DFT results

According to r2SCAN+rVV10, a P atom (bonded to 2 Ni and 2 Al of the surface) of reacted PCl3 (split into P (on Al and Ni) and 3 × Cl (on Al and Ni)) on clean (110) surface of NiAl (coverage 1.08 per nm²) (remark: other products may be lower) has a shortest P–Ni_surf bond distance of 2.23 Å, a longest P–Ni bond length to the surface of 2.25 Å, a shortest P–Al_surf bond distance of 2.42 Å, a longest P–Al bond length to the surface of 2.48 Å and a z coordinate relative to the highest non-hydrogen atom of the slab without adsorbate of 1.5 Å.